monoclinic AgIn5Te8 (space group C2) by r2SCAN+rVV10 → magnetic moment 0.00 μ_B/atom
rhombohedral hafnium monoboride (space group R-3m) by r2SCAN meta-GGA → magnetic moment 0.00 μ_B/atom